First-principles data

* the reaction SiHOC(CH3)(CHC(CH3)(O))* → acac* + SiH* on Cu(111), acac: acetylacetonate: harmonic transition-state theory on RPBE//rev-vdW-DF2 log10(k_f/s⁻¹) at 200 °C 4.8, log10(k_f/s⁻¹) at 300 °C 6.2, log10(k_f/s⁻¹) at 400 °C 7.2, log₁₀(k_−1/s⁻¹), reverse step, per site with θ = 1 for each reacting adsorbate, T = 300 °C 10.9
* PH3* → PH2* + H* on the Si-terminated Mo3Si(110) surface: harmonic transition-state theory on RPBE//rev-vdW-DF2 log10(k_f/s⁻¹) at 200 °C 7.9, log10(k_f/s⁻¹) at 300 °C 8.7, log10(k_f/s⁻¹) at 400 °C 9.3, log₁₀(k_−1/s⁻¹), reverse step, per site with θ = 1 for each reacting adsorbate, T = 300 °C 11.3, base-10 logarithm of the reactive sticking coefficient at 300 °C -1.1